K2ThF6 (potassium thorium fluoride) in Immm, no. 71
functional: r2SCAN shifted to the HSE06 gap
refractive index at long wavelengths: 1.45
electronic permittivity: 2.11
refractive index at 589 nm: 1.46
birefringence at long wavelengths: 0.017
birefringence at 589 nm: 0.018
Abbe number: 95
measured: K2ThF6 (phase not stated): refractive index 1.463 (at 589 nm, least principal value)